{"formula": "3C-silicon carbide", "sg": "F-43m, #216", "case": "C-site Cr, charge +2, 2 unpaired electrons, Cr relaxed off the site, like an interstitial beside a vacancy, no free-carrier scattering", "xc": "r²SCAN + T-matrix and Boltzmann transport", "remark": "this method missed its lab check on dopants that give free carriers; the defect's scattering is probably a little low; leaves out scattering by the defect's spin or reorientation; may not be converged in the phonon mesh; rough, as it's largely extrapolated to long waves; rough, as a distortion around the defect is nearly unstable; the force constants are rough", "lattice thermal conductivity κL (300 K, 1e21 defects/cm³) [W m⁻¹ K⁻¹]": 46.5}
{"formula": "corundum-type gallia", "case": "O-site Cl, charge +1, no free-carrier scattering, 1e20 defects/cm³, averaged over directions", "xc": "r²SCAN + T-matrix and Boltzmann transport", "remark": "this method missed its lab check on dopants that give free carriers", "lattice thermal conductivity at 300 K with defect scattering from the mass difference only [W m⁻¹ K⁻¹]": 16.3}
{"formula": "w-aluminum nitride", "case": "Ni in an interstitial position, charge +1, 1 unpaired electron, no free-carrier scattering, 1e20 defects/cm³, averaged over directions", "xc": "r²SCAN + T-matrix and Boltzmann transport", "remark": "this method missed its lab check on dopants that give free carriers; the defect's scattering is probably a little low; leaves out scattering by the defect's spin or reorientation", "phonon thermal conductivity kph at 300 K for a Casimir length of 20 nm [W m⁻¹ K⁻¹]": 27.2, "phonon thermal conductivity kph at 300 K for a Casimir length of 100 nm [W m⁻¹ K⁻¹]": 52.7, "phonon thermal conductivity kph at 300 K for a Casimir length of 1000 nm [W m⁻¹ K⁻¹]": 77.2}
{"formula": "sapphire (aluminium oxide)", "case": "Al-site Zr, neutral, 1 unpaired electron, averaged over directions", "xc": "PBEsol (partly with r²SCAN force constants) + T-matrix and Boltzmann transport", "remark": "the same calculation in r2SCAN missed its lab check; leaves out scattering by the defect's spin or reorientation; sensitive to a small gap between the defect's levels", "κ_lat(300 K) at a defect concentration of 1×10¹⁷ cm⁻³ [W m⁻¹ K⁻¹]": 36.4, "lattice thermal conductivity κL (300 K, 1e18 defects/cm³) [W m⁻¹ K⁻¹]": 36.2, "lattice heat conductivity for 1 × 10¹⁹ defects per cubic centimeter at 300 K [W m⁻¹ K⁻¹]": 34.2, "lattice thermal conductivity at 300 K for a defect concentration of 1 × 10²⁰ cm⁻³ [W m⁻¹ K⁻¹]": 25.3, "lattice thermal conductivity κL (300 K, 1e21 defects/cm³) [W m⁻¹ K⁻¹]": 11.9}
{"formula": "ZnInGaO4", "sg": "R3m", "case": "Pt on Ga's site, ordered model, charge -1, Pt relaxed off the site, no free-carrier scattering, 1e20 defects/cm³, averaged over directions", "xc": "PBEsol (partly with r²SCAN force constants) + T-matrix and Boltzmann transport", "remark": "the same calculation in r2SCAN missed its lab check on dopants that give free carriers; the defect's scattering is probably a little low; the real, disordered material conducts heat much less well", "phonon thermal conductivity at 300 K with defect-induced force-constant changes but no mass difference [W m⁻¹ K⁻¹]": 18.2}
{"formula": "zinc-blende ZnSe", "sg": "F-43m", "case": "N on Se's site, charge -1, no free-carrier scattering, 1e20 defects/cm³", "xc": "PBEsol (partly with r²SCAN force constants) + T-matrix and Boltzmann transport", "remark": "the same calculation in r2SCAN missed its lab check on dopants that give free carriers", "lattice thermal conductivity at 300 K with defect scattering from the mass difference only [W m⁻¹ K⁻¹]": 16.7}
{"formula": "m-hafnium dioxide", "case": "Hf-site Ni, charge -2, 2 unpaired electrons, no free-carrier scattering, 1e20 defects/cm³, averaged over directions", "xc": "r²SCAN + T-matrix and Boltzmann transport", "remark": "this method missed its lab check on dopants that give free carriers; the defect's scattering is probably a little low; leaves out scattering by the defect's spin or reorientation; the host's anharmonic force constants fit less well than usual", "phonon thermal conductivity at 300 K with defect-induced force-constant changes but no mass difference [W m⁻¹ K⁻¹]": 10.2}
{"formula": "zincblende Ge0.5Si0.5", "case": "Ge-site Er, ordered model, charge +1, Er relaxed off the site, no free-carrier scattering", "xc": "r²SCAN + T-matrix and Boltzmann transport", "remark": "this method missed its lab check on dopants that give free carriers; rough, as it's largely extrapolated to long waves; the real, disordered material conducts heat much less well; sensitive to a small gap between the defect's levels", "lattice thermal conductivity κL (300 K, 1e21 defects/cm³) [W m⁻¹ K⁻¹]": 9.24}